Simulation summary

At the HSE06 on r2SCAN geometries level, an O atom (bonded to 1 In, 1 Ga and 2 Zn; 2.71 Å from the defect) at interstitial H (charge -1; as H on metal; nearest metals Zn at 1.7 Å, In at 1.9 Å, Zn at 2.7 Å, In at 2.9 Å and Ga at 3.3 Å) in amorphous InGaZnO4 (remark: such values missed their lab check; a learned potential made the glass; usually not the lowest form at this charge; includes a lasting rearrangement of the glass) shows a quadrupole coupling C_Q of ¹⁷O of 2.47 MHz.